RPBE//rev-vdW-DF2 run on the reaction Si2H6* → 2 SiH3* on Mo(110) precovered with 3.6 Br per nm², 1.12 nm² cell (remark: only an estimate, as no saddle converged; further bonds break past the saddle) finished: transition-state level on the energy profile, with the gas-phase reactant as zero = -0.88 eV
transition-state theory on r2SCAN+rVV10 run on a-Si3N4 with 4.3 NH2/nm² and 4.3 NH/nm², reaction N-H* + Ru(tmm)(CO)3 → N-Ru(CO)3(tmm·H)* (Ru(tmm)(CO)3 = tricarbonyl(trimethylenemethane)ruthenium) at a full inhibitor layer of pivalic acid (bound by tBuCOOH + NH2* → C5H9O2* + NH3; 3.4 per nm²), A = 1.16 nm², P = 10 Pa (remark: not checked against measurements; from a constrained structure, not a true saddle; its edge-sharing tetrahedra may be unusually reactive; one patch of a glass that a learned potential made; the slab has a lower form; with estimated vibrations) finished: lg(A/s⁻¹) for the forward reaction of the adsorbed reactant, T = 250 °C = 13.2
r2SCAN+rVV10 run on SF6 on a fluorinated monoclinic HfO2(001) slab with 7.6 F in bridging sites per nm², intact molecule, surface coverage 0.95 nm^-2 (remark: one of several forms of this termination; the surface is metastable, as it has a lower form) finished: shortest interfacial F-Hf bond, adsorbate F to substrate Hf = 2.61 Å, largest Δd(S-F) on adsorption = 0.042 Å
r2SCAN+rVV10 run on noncentrosymmetric orthorhombic Pca2₁ polymorph of ZrO2, (111) film, biaxial strain ε = -1%, uniform switching, spacer layer becoming polar and polar layer becoming spacer (remark: this method missed its lab check; real films switch at far lower fields) finished: intrinsic coercive field from max. dE/dP along the path, forward switching = 10.6 MV/cm, intrinsic coercive field from the maximum slope of the switching path, backward = 10.6 MV/cm